Simulation summary

LaIr [No. 194], (10$\bar{1}$0) slab, 3.8 Å film by HSE06 → calculated band gap 0.00 eV
Cs$_{3}$AuGe$_{4}$ [No. 59], (1 0 0) slab, 17.8 Å film by r²SCAN+D3(BJ) → calculated band gap 0.66 eV
Ta2NbSe12I [P-421c] by HISS (remark: doubtful: the cells may differ in a second way, such as a distortion that only some of them made, so their differences needn't come from the stated change) → calculated band gap 1.07 eV
K$_{2}$TeI$_{4}$ [No. 139] by SCAN → calculated band gap 1.64 eV
Hf$_{2}$ZrN [No. 65] by HSE06 → calculated band gap 0.00 eV
La$_{3}$Ag$_{2}$Ga$_{4}$ [No. 12] by PBEsol → calculated band gap 0.00 eV
Mo$_{2}$SeTe$_{3}$ [No. 10], 2D sheet, 4 layers by HSE12 → calculated band gap 1.33 eV
YScAl$_{2}$N$_{4}$ [No. 160] by PBEsol → calculated band gap 0.23 eV
Au$_{2}$CuSn$_{4}$ [No. 12] by PBEsol → calculated band gap 0.00 eV
HfAu$_{5}$ [No. 65], (0 1 0) slab, 18.1 Å film by r²SCAN+SOC → calculated band gap 0.00 eV
LiAgPbMnCl6 [R3] by HSE06 → calculated band gap 4.36 eV
Fe7Ni2 [P-3m1] by r²SCAN-L → calculated band gap 0.00 eV
Y4Pd2Ag [R-3m] by r2SCAN → calculated band gap 0.00 eV
AgCu9 [Cmmm] by PBEsol → calculated band gap 0.00 eV
Sc$_{3}$Ru$_{2}$Ir [No. 123], (1 1 0) slab, 6.7 Å film by PBEsol → calculated band gap 0.00 eV
Fe$_{5}$Pt$_{4}$Ni [No. 47], (1 1 0) slab, 8.6 Å film by HSE06 → calculated band gap 0.00 eV
TaMo2Se6 [Cm], sheet, 1 layer by HSE06+D3(BJ) → calculated band gap 0.00 eV
ScRh$_{4}$ [No. 87], (1 1 0) slab, 12.9 Å film by HSE06 → calculated band gap 0.00 eV
BaAuGe2 [Cmcm], (001) surface, 11.2 Å film by r2SCAN → calculated band gap 0.00 eV
A15 Nb$_{3}$Au by revTPSS → calculated band gap 0.00 eV; vs measured: band gap = 0 eV (A15, a metal, no gap)
TiNbGe [No. 129], (1 0 1) slab, 9.7 Å film by HSE06 → calculated band gap 0.00 eV
SnSeO$_{5}$ [No. 15] by HSE06 → calculated band gap 3.78 eV
MgSnSi$_{2}$O$_{6}$ [No. 15], (0 0 1) slab, 5.1 Å film by HISS → calculated band gap 5.90 eV
Hf$_{3}$NbCN$_{2}$ [No. 44], (0 1 0) slab, 6.8 Å film by GAM → calculated band gap 0.00 eV